InGaAl2P4 [#156], +3% biaxial strain in the (0001) plane | PW91 | elastic strain energy: 19.70 meV/atom | average in-plane stress (tensile positive): 4.537 GPa
VAg3 [#221], +1% uniaxial strain along [111], other dimensions held | MACE-MPA-0 (machine-learned potential) | elastic strain energy: 0.650 meV/atom | σ_uniaxial (tensile > 0): 1.163 GPa
EuZnSiSe4 [#40], -1% biaxial strain in the (010) plane | PET-OMat-S (machine-learned potential) | elastic strain energy: 1.077 meV/atom | average in-plane stress (tensile positive): -0.637 GPa
NaInS2 [R-3m], +2.4% biaxial strain in the (0001) plane | LDA | elastic strain energy: 8.923 meV/atom | average in-plane stress (tensile positive): 2.966 GPa
W3MoSe4Te4 [Pmm2], -3% uniaxial strain along [001] | PBE+D3(BJ) | elastic strain energy: 10.25 meV/atom | σ_uniaxial (tensile > 0): -4.947 GPa
Zn2AsBr [R3m], +1.5% uniaxial strain along [11-20] | r²SCAN | elastic strain energy: 1.078 meV/atom | σ_uniaxial (tensile > 0): 0.925 GPa
Nb (niobium metal), -1.5% biaxial strain in the (001) plane | GFN1-xTB (tight binding) | elastic strain energy: 3.309 meV/atom | average in-plane stress (tensile positive): -2.006 GPa
CoPt2Ni [#156], -1.5% biaxial strain in the (0001) plane | PET-OMat-S (machine-learned potential) | elastic strain energy: 8.136 meV/atom | average in-plane stress (tensile positive): -6.652 GPa
hexagonal lanthana [#164], +1.5% biaxial strain in the (10-10) plane | PET-OMat-S (machine-learned potential) | elastic strain energy: 2.197 meV/atom | average in-plane stress (tensile positive): 1.366 GPa
MnFeNi2 [#47], +3.38% shear strain between [001] and [010] | MEAM (force field) | elastic strain energy: 3.233 meV/atom | shear stress: 2.643 GPa
wurtzite gallium(III) phosphide [#186], -1.5% biaxial strain in the (0001) plane | GFN1-xTB (tight binding) | elastic strain energy: 5.204 meV/atom | average in-plane stress (tensile positive): -2.526 GPa
SnGe3O8 [Cmmm], -4.5% uniaxial strain along [001] | PET-MAD-S 1.6 (machine-learned potential) | elastic strain energy: 28.95 meV/atom | σ_uniaxial (tensile > 0): -21.32 GPa
FeCoNi [P3m1], +2% uniaxial strain along [0001], other dimensions held | MEAM (force field) | elastic strain energy: 4.520 meV/atom | σ_uniaxial (tensile > 0): 6.260 GPa
LaH2F [P6/mmm], +1% uniaxial strain along [11-20] | PET-OMAD-S (machine-learned potential) | elastic strain energy: 0.345 meV/atom | σ_uniaxial (tensile > 0): 0.698 GPa
Pb2ZrTiO6 [Pmm2], +0.5% biaxial strain in the (100) plane | MACE-MPA-0 (machine-learned potential) (remark: doubtful: it relaxed to a cell whose proportions differ from the given one's by over 8%) | elastic strain energy: 0.254 meV/atom | average in-plane stress (tensile positive): 0.544 GPa
Ru2RhCo [#25], +3% biaxial strain in the (001) plane, other dimensions held | PET-OMat-S (machine-learned potential) | elastic strain energy: 37.92 meV/atom | average in-plane stress (tensile positive): 14.34 GPa
Ga8Te3Se3S2 [Cm], +3% uniaxial strain along [010] | PBE+D3(BJ) | elastic strain energy: 5.109 meV/atom | σ_uniaxial (tensile > 0): 2.144 GPa
ordered GaAs0.25P0.75 [#215], +2.4% uniaxial strain along [110], other dimensions held | GFN1-xTB (tight binding) | elastic strain energy: 4.698 meV/atom | σ_uniaxial (tensile > 0): 2.684 GPa
CoNiSe2 [#164], +1% biaxial strain in the (0001) plane | PET-OMat-S (machine-learned potential) | elastic strain energy: 1.610 meV/atom | average in-plane stress (tensile positive): 1.710 GPa
ZnSnPAs [#24], +2% biaxial strain in the (001) plane | PBE | elastic strain energy: 5.297 meV/atom | average in-plane stress (tensile positive): 1.703 GPa
WS3 (tungsten trisulphide) [#221], +3% biaxial strain in the (001) plane | PBEsol (remark: doubtful) | elastic strain energy: 30.83 meV/atom
SnZrF6, freestanding sheet, +1% biaxial strain in its plane | PET-OMat-S+D3(BJ) (machine-learned potential) | elastic strain energy: 1.001 meV/atom | mean in-plane 2D stress (positive = tensile): 0.598 N/m
ordered W0.5Mo0.5N [#164], +2% biaxial strain in the (0001) plane | PET-OMat-S (machine-learned potential) | elastic strain energy: 15.94 meV/atom | average in-plane stress (tensile positive): 12.00 GPa
CdZn3S2Te2 [#115], -1.6% biaxial strain in the (001) plane | CHGNet 0.3.0 (machine-learned potential) (remark: doubtful: it relaxed to a cell whose proportions differ from the given one's by over 8%) | elastic strain energy: 1.484 meV/atom | average in-plane stress (tensile positive): -0.540 GPa
hexagonal tungsten disilicide [#180], -2% biaxial strain in the (11-20) plane | r²SCAN | elastic strain energy: 19.44 meV/atom | average in-plane stress (tensile positive): -12.06 GPa
BN (boron nitride), freestanding sheet, +3% biaxial strain in its plane | PBEsol | elastic strain energy: 49.23 meV/atom | mean in-plane 2D stress (positive = tensile): 9.408 N/m
GeSi2O6 [#21], +1.6% uniaxial strain along [100], other dimensions held | MACE-MPA-0 (machine-learned potential) | elastic strain energy: 2.260 meV/atom | σ_uniaxial (tensile > 0): 3.035 GPa
Si4GeC3 [#215], +2% uniaxial strain along [111], other dimensions held | r²SCAN | elastic strain energy: 5.596 meV/atom | σ_uniaxial (tensile > 0): 7.023 GPa
CdZn2S2Se [#119], +1% uniaxial strain along [100] | optB88-vdW | elastic strain energy: 0.483 meV/atom | σ_uniaxial (tensile > 0): 0.653 GPa
ordered InSe0.75S0.25, freestanding sheet, +2.4% biaxial strain in its plane | PET-OMat-S+D3(BJ) (machine-learned potential) | elastic strain energy: 8.103 meV/atom | mean in-plane 2D stress (positive = tensile): 1.491 N/m
ordered Sn0.5Si0.5O2 [#65], +1.2% biaxial strain in the (010) plane | revTPSS | elastic strain energy: 5.476 meV/atom | average in-plane stress (tensile positive): 8.280 GPa
CuAlCl4 (copper(I) tetrachloroaluminate) [#10], -2.4% uniaxial strain along [100] | PBE+D3(BJ) | elastic strain energy: 1.270 meV/atom | σ_uniaxial (tensile > 0): -0.687 GPa